First-principles data

## LaScV2O8 in No. 119
HSE06 results
remark: doubtful: it includes the strain energy of another functional's geometry
energy of mixing ΔE_mix (reference states: LaVO4 and ScVO4, both in space group I41/amd): 63.55 meV atom⁻¹